Computed values

(1 0 0)-oriented tetragonal PtPdCaGe₂ surface [I4̄m2], slab thickness = 6.4 Å | HSE06 hybrid DFT (remark: doubtful: it includes the strain energy of another functional's geometry) | surface energy: 0.95 J/m2
(1 1 0)-oriented cubic AcOH surface [F4̄3m], slab thickness = 4.1 Å | HSE06 hybrid DFT | surface energy: 0.63 J/m2
(1 0 0)-oriented orthorhombic SnAg₃ surface [Imm2], slab thickness = 4.7 Å | MACE-MPA-0 (machine-learned potential) | surface energy: 0.61 J/m2
Rh5Co [P-3m1], (10-10) surface, 9.2 Å film | r2SCAN meta-GGA | surface energy: 2.47 J/m2